| compound | space group | functional | result |
|---|---|---|---|
| YScGa2 | Amm2 | r2SCAN | mean Bader charge (Y) 1.58 e; mean Bader charge (Sc) 1.49 e; mean Bader charge (Ga) -1.53 e |
| C10H8Cu3I3N2S | P-1 | r2SCAN+rVV10 | calculated least direct gap with spin-orbit coupling 1.22 eV |
| ScZr4Zn5 | P4/mmm | r2SCAN | states at the Fermi level per eV per atom of its element (Sc 3d) 1.03; states at the Fermi level per eV per atom of its element (Zr 4d) 0.81; states at the Fermi level per eV per atom of its element (Zn 3d) 0.011 |
| BaMnRuAs2 | I-4m2 | r2SCAN | electrons per atom (filled shells, As 4s) 1.7; band centre from the Fermi level (filled shells, As 4s) -11.63 eV; electrons per atom (filled shells, As 4p) 4.1; band centre from the Fermi level (filled shells, As 4p) -3.76 eV |